Simulation summary

- Pm-3m CuAu3(111)/Fd-3m silicon(111) stack: r²SCAN+rVV10 closest atomic contact across the interface 2.38 Å, interface dipole Δ 0.141 eV
- Im-3m tantalum(110)/I4/mmm dysprosium oxytelluride (101) stack: r²SCAN+rVV10 closest atomic contact across the interface 2.15 Å, interface dipole Δ 3.43 eV
- Pnma Co2Si(001) on P63/mmc BaAgSb(10-10): r²SCAN+rVV10 closest atomic contact across the interface 2.49 Å, interface dipole Δ 1.13 eV
- Fm-3m HoS(100) on P-4m2 InGaP2(112) [zincblende (110)], fit 3: r²SCAN+rVV10 closest atomic contact across the interface 2.76 Å, interface dipole Δ -2.50 eV
- Pmmn copper monotelluride (001)/P-3m1 CaMg2Sb2(0001) stack: r²SCAN+rVV10 closest atomic contact across the interface 2.96 Å, interface dipole Δ 0.512 eV
- Fm-3m Co2FeSi(110)/Ia-3 praseodymium(III) oxide (110) stack: r²SCAN+rVV10 closest atomic contact across the interface 1.87 Å, interface dipole Δ 2.33 eV
- P63/mmc Tc(0001) on I-42d ZnSnP2(110), fit 2: r²SCAN+rVV10 closest atomic contact across the interface 2.35 Å, interface dipole Δ 0.362 eV
- Fm-3m titanium carbide (100)/Pnma antimony trisulfide (100) stack: r²SCAN+rVV10 closest atomic contact across the interface 1.75 Å, interface dipole Δ 0.0230 eV
- Pmmn Ag3Sn(001)/P-3m1 GST(0001) stack: r²SCAN+rVV10 closest atomic contact across the interface 2.95 Å, interface dipole Δ 0.163 eV
- Fm-3m indium monotelluride (100)/P6_3/mmc SrAgP(10-14) stack, coincidence cell 2: r²SCAN+rVV10 closest atomic contact across the interface 2.58 Å, interface dipole Δ 1.25 eV
- I4/mmm Gd2BiO2(101)/P6_3/mmc indium monoselenide (0001) stack: r²SCAN+rVV10 closest atomic contact across the interface 3.10 Å, interface dipole Δ -1.74 eV
- P6_3/mmc Nb2AlC(10-10)/F-43m YNiBi(110) stack: r²SCAN+rVV10 closest atomic contact across the interface 2.55 Å, interface dipole Δ 0.472 eV
- I-42m copper cadmium germanium selenide (103)/Fd-3m carbon(100) stack, coincidence cell 2: r²SCAN+rVV10 closest atomic contact across the interface 1.96 Å
- I4/mmm Na2HgO2(001)/P3_121 germanium dioxide (10-11) stack: r²SCAN+rVV10 closest atomic contact across the interface 1.74 Å
- P-3m1 Zr5Te6(11-20)/Pm-3m Ca3BiN(110) stack: r²SCAN+rVV10 closest atomic contact across the interface 1.88 Å, interface dipole Δ 2.37 eV
- Fm-3m zirconium nitride (100)/P4_2/mnm magnesium fluoride (100) stack: r²SCAN+rVV10 closest atomic contact across the interface 2.28 Å, interface dipole Δ -1.34 eV